Computed values

Compound, Symmetry, Case, Method, Remark, CBM depth below vacuum [eV]
Mg2STe(11-20) slab, R3m, 12.8-Å-thick slab, WC, -, 3.5
La2OS2, -, "slab model of the (010) surface, around 8 Å in thickness, indices relative to the ordered structure's axes, outermost S exchanged for Se", GGA-PBEsol, -, 3.2
BaCaCdAsBi(100) slab, Cmc21, 6.8-Å-thick slab, SG4, -, 3.3
pyrite-type SnN2(001) slab, -, 12.7-Å-thick slab, HSE, -, 3.3
In3Al2P4As(100) slab, C2, 4.5-Å-thick slab, HSE, -, 4.3
Ga4AlP4Sb, Cm, "(010) surface, 3.9 Å film", HISS+SOC, -, 3.4
BaMnP2Se8, P-3, "(10-10) surface, 10.5 Å film", HSE, -, 5.6
In4P3As(11-20) slab, P3m1, 6.3-Å-thick slab, SOGGA, -, 4.2
Ga2GeTe, I-42d, "(110) surface, 8.4 Å film", HSE, -, 3.8
CsLiPbSe2, -, "slab model of the (001) surface, around 10 Å in thickness, indices relative to the ordered structure's axes, outermost Cs exchanged for K", r²SCAN, -, 2.6
InAl3P3As(010) slab, Cm, 6.0-Å-thick slab, r²SCAN, -, 4.9
Hg3Zn2Te5(100) slab, I-4m2, 8.9-Å-thick slab, r²SCAN, -, 4.0
CsRbBi2S4(100) slab, C2, 11.8-Å-thick slab, DFT-LDA, -, 3.2
Cs4RhO4(010) slab, C2/m, 13.2-Å-thick slab, r²SCAN, -, 2.7
rocksalt SrPo(001) slab, -, 6.8-Å-thick slab, HISS+SOC, -, 2.3
NaAgF2, C2/m, "(100) surface, 13.6 Å film", DFT-LDA, -, 4.3
P, -, two-dimensional structure, GGA-PBEsol, -, 4.3
Ge2O3, -, "sulfur substitutional on oxygen in a sheet, 1-in-18 replacement", rMS-RPBEl, doubtful, 2.2
InSnSe3, P-31m, "two-dimensional structure, 2 ML", HSE06+D3, -, 4.8
AgInSe2, R3m, "(11-20) surface, 4.3 Å film", HSE03, doubtful: this k-mesh is coarse for a metal, 3.8
La2SnSe5(100) slab, Pbam, 4.0-Å-thick slab, HSE, -, 4.9
FeNb2O6, C2/m, "(010) surface, 3.7 Å film", HSE, -, 3.3
Ca3SiO4Br2, P-1, "(010) surface, 14.6 Å film", r²SCAN, -, 1.5
CoPTe(001) slab, P213, 8.6-Å-thick slab, r²SCAN, -, 4.7